Computed values

DFT (PBEsol) predicts that a WV2IrO8(100) slab (Imm2, orthorhombic) (9.8 Å film) has a nearest-neighbor distance averaged over all atoms of 1.854 angstrom, a vertical distance between the film's topmost and bottommost nuclei of 9.688 angstrom and a minimum interatomic distance of 1.692 angstrom.